## monoclinic Ba₂PdAs₂O₈ [C2/m, No. 12], holes
r²SCAN+SOC results
remark: The holes are so heavy that they may hop rather than move in bands, which the calculation assumes
peak τ-scaled power factor σS²/τ at room temperature: 10 ×10¹⁰ W/(m K² s)
peak τ-scaled power factor σS²/τ at 600 K: 11 ×10¹⁰ W/(m K² s)
peak τ-scaled power factor σS²/τ at 900 K: 9.7 ×10¹⁰ W/(m K² s)

## ZnSn2F6 [P21/c], electrons
r²SCAN+SOC results
peak τ-scaled power factor σS²/τ at room temperature: 9.8 ×10¹⁰ W/(m K² s)
peak τ-scaled power factor σS²/τ at 600 K: 25 ×10¹⁰ W/(m K² s)
peak τ-scaled power factor σS²/τ at 900 K: 35 ×10¹⁰ W/(m K² s)

## monoclinic ordered GeSe₀.₅S₀.₅ [P2₁/m, No. 11], holes
HSE06+SOC results
peak τ-scaled power factor σS²/τ at room temperature: 12 ×10¹⁰ W/(m K² s)
peak τ-scaled power factor σS²/τ at 600 K: 32 ×10¹⁰ W/(m K² s)
peak τ-scaled power factor σS²/τ at 900 K: 50 ×10¹⁰ W/(m K² s)

## Ag2In2Te3S [C2], electrons
r²SCAN+SOC results
remark: The undoped crystal's own electrons and holes change the coefficient by 10 μV/K or more up to 10¹⁸ per cm³ at 900 K, and the second set's often at heavier doping and lower temperature too. Those values hang on the gap, and on giving electrons and holes the same relaxation time. r2SCAN usually makes a gap too narrow. HSE06 gives these bands a gap of 0.94 eV
maximum PF/τ at 900 K with a Seebeck coefficient of at least 100 μV/K in magnitude: 5.5 ×10¹⁰ W/(m K² s)

## Cu2CdSiSe4 [Pmn21], electrons
r²SCAN+SOC results
remark: The undoped crystal's own electrons and holes change the coefficient by 10 μV/K or more up to 10¹⁸ per cm³ at 900 K, and the second set's often at heavier doping and lower temperature too. Those values hang on the gap, and on giving electrons and holes the same relaxation time. r2SCAN usually makes a gap too narrow. HSE06 gives these bands a gap of 1.53 eV
peak τ-scaled power factor σS²/τ at room temperature: 1.3 ×10¹⁰ W/(m K² s)
peak τ-scaled power factor σS²/τ at 600 K: 3.7 ×10¹⁰ W/(m K² s)
peak τ-scaled power factor σS²/τ at 900 K: 7.0 ×10¹⁰ W/(m K² s)

## β-BiB₃O₆, mobile electrons
r²SCAN+SOC results
remark: The electrons are so heavy that they may hop rather than move in bands, which the calculation assumes
peak τ-scaled power factor σS²/τ at room temperature: 4.5 ×10¹⁰ W/(m K² s)
peak τ-scaled power factor σS²/τ at 600 K: 3.4 ×10¹⁰ W/(m K² s)
peak τ-scaled power factor σS²/τ at 900 K: 2.8 ×10¹⁰ W/(m K² s)

## LaAgTiO4 [P4/nmm], holes
r²SCAN+SOC results
peak τ-scaled power factor σS²/τ at room temperature: 16 ×10¹⁰ W/(m K² s)
peak τ-scaled power factor σS²/τ at 600 K: 29 ×10¹⁰ W/(m K² s)
peak τ-scaled power factor σS²/τ at 900 K: 39 ×10¹⁰ W/(m K² s)

## orthorhombic HgBaS₂ [Pmc2₁, No. 26], holes
r²SCAN+SOC results
peak τ-scaled power factor σS²/τ at room temperature: 7.2 ×10¹⁰ W/(m K² s)
peak τ-scaled power factor σS²/τ at 600 K: 14 ×10¹⁰ W/(m K² s)
peak τ-scaled power factor σS²/τ at 900 K: 21 ×10¹⁰ W/(m K² s)

## rhombohedral BiYCa₂O₆ [R3, No. 146], mobile electrons
r²SCAN+SOC results
peak τ-scaled power factor σS²/τ at room temperature: 11 ×10¹⁰ W/(m K² s)
peak τ-scaled power factor σS²/τ at 600 K: 28 ×10¹⁰ W/(m K² s)
peak τ-scaled power factor σS²/τ at 900 K: 36 ×10¹⁰ W/(m K² s)

## Cu3Au-type Pt₃Ti, holes
HSE06+SOC results
peak τ-scaled power factor σS²/τ at room temperature: 0.36 ×10¹⁰ W/(m K² s)
peak τ-scaled power factor σS²/τ at 600 K: 0.20 ×10¹⁰ W/(m K² s)
peak τ-scaled power factor σS²/τ at 900 K: 0.10 ×10¹⁰ W/(m K² s)

## monoclinic BiNdBa₂O₆ [C2/m, No. 12], mobile electrons
r²SCAN+SOC results
maximum PF/τ at room temperature with a Seebeck coefficient of at least 100 μV/K in magnitude: 3.3 ×10¹⁰ W/(m K² s)
maximum PF/τ at 600 K with a Seebeck coefficient of at least 100 μV/K in magnitude: 20 ×10¹⁰ W/(m K² s)

## AgSbF6 [Ia-3], electrons
r²SCAN+SOC results
peak τ-scaled power factor σS²/τ at room temperature: 3.2 ×10¹⁰ W/(m K² s)
peak τ-scaled power factor σS²/τ at 600 K: 8.6 ×10¹⁰ W/(m K² s)
peak τ-scaled power factor σS²/τ at 900 K: 16 ×10¹⁰ W/(m K² s)